DFT results

Ni3PtCa2 (space group R-3m)
functional: DFT-r2SCAN
density of states within about 0.4 eV of the Fermi level: 0.728 states/eV per atom

Ag3Au2 (space group R-3m), (10-11) slab, film thickness 9.9 Å
functional: DFT (LDA)
remark: doubtful: it includes the strain energy of another functional's geometry
surface energy: 1.34 J/m2

FeCr2Se4 (space group C2/m), (110) surface, 13.6 Å film
functional: DFT-r2SCAN
density of states within about 0.2 eV of the Fermi level: 0.460 states/eV per atom
spin polarisation near the Fermi level: 12.74 %
largest spin moment on one atom: 3.271 μB

Nb9Te16Se2 (space group Cm), middle dopant pair
functional: SCAN+rVV10
remark: doubtful: it includes the strain energy of another functional's geometry
interaction energy of the pair (negative for attraction): 0.266 eV